formula	case	method	nitrogen-14 hyperfine interaction tensor eigenvalue closest to zero [MHz]	intermediate-magnitude principal value of the ¹⁴N hyperfine tensor [MHz]	A(¹⁴N) principal value (largest in magnitude) [MHz]	core-polarization contribution to the ¹⁴N isotropic hyperfine coupling constant [MHz]
h-boron nitride	Mg–N complex (MgB–NB), at the measured lattice, charge 0, spin 1/2, about C1 symmetry, nucleus: N with 3 B at 1.43 to 1.44 Å, 2.87 Å from the atom with the most spin	hybrid DFT (HSE06)	-0.38	-0.78	4.88	-1.89
wurtzite aluminum nitride	B–vacancy complex (BAl–VAl), charge -1, spin 1, about C1 symmetry, nucleus: N with 3 Al at 1.87 Å, 3.49 Å from the atom with the most spin	hybrid DFT (HSE06)	-3.14	-3.41	49.4	-17.5